First-principles data

Crystal, Symmetry, System, Method, Remark, ΔE_f [eV/atom]
HgZnSeTe, P3m1, -, r2SCAN meta-GGA, -, -0.41
MoAs2, C2/m, starting from the C2/m structure, vdW-DF-C09, doubtful: it includes the strain energy of another functional's geometry, -0.22
BaRhSi2, R-3m, -, SCAN, doubtful: it includes the strain energy of another functional's geometry, -0.68
Ba2Zn2GeSn, P-6m2, -, MACE-MPA-0 (machine-learned potential), -, -0.50
ZrGeS3Se, Cmc21, -, vdW-DF3-opt1, -, -1.00
Rb2HgGeSe4, I-42m, -, SCAN+rVV10, -, -0.80
InAl3As4, P3m1, -, HSE06 hybrid DFT, -, -0.54
NbNi2Zn, P4/mmm, -, OFR2, -, -0.23
YZn2AlSi, Imm2, -, PET-OMat-S (machine-learned potential), -, -0.41
AgCu, Pm-3m, -, SCAN, -, 0.12
CaSnPbTe3, Imm2, -, r2SCAN+SOC, -, -0.84
Ta4AuSiC2, P-6m2, -, DFT (PBEsol), -, -0.55
La4GePTe2, P2/m, -, PET-OMat-S (machine-learned potential), -, -1.49
MgCd2HgTe4, Amm2, -, DFT-LDA, -, -0.42
TaTi3Si4, Pmm2, -, r2SCAN meta-GGA, -, -0.43
MgGa2Se4, I-42m, -, DFT (PBEsol), -, -0.74